crystal & space group & theory & result & experimental value \\
\hline
Tl2MgS2 & P-3m1 & r2SCAN & formation energy -0.90 eV/atom & - \\
BaCd2Sb2 & P-3m1 & r2SCAN & calculated bandgap 0.22 eV & - \\
Nb2Os & I4/mmm & r2SCAN & average volume per atom 16.7 Å³/atom & - \\
NaHfF5 & R-3 & r2SCAN & calculated smallest valence-to-conduction band separation at the same k-point 7.31 eV & - \\
CaGaC3 & P6/mmm & r2SCAN & formation energy -0.29 eV/atom & - \\
BiGeSbO6 & P312 & r2SCAN & average volume per atom 12.8 Å³/atom & - \\
Li3AlAs2 & Ibam & r2SCAN+rVV10 & volumetric mass density 3.11 g/cm³; decomposition energy ΔEd (compound minus competing phases) -7 meV/atom; cohesive energy of the solid 3.21 eV/atom & Li3AlAs2 (orthorhombic CaF2 superstructure, Ibca): density 2.99 g/cm³ (pycnometry) \\
KNaCu2F6 & P2/m & r2SCAN & formation energy -2.32 eV/atom & - \\
α-lithium boronitride & - & DD-r2SCANH & calculated bandgap 5.90 eV & - \\
CaNi4B & P6/mmm & r2SCAN & formation energy -0.28 eV/atom & - \\
GdY(PO4)2 & I-4m2 & r2SCAN & calculated smallest valence-to-conduction band separation at the same k-point 5.23 eV & - \\
stannite CuZn2GaS4 & - & r2SCAN & B0 82 GPa; shear modulus 37 GPa; Young's modulus 97 GPa & - \\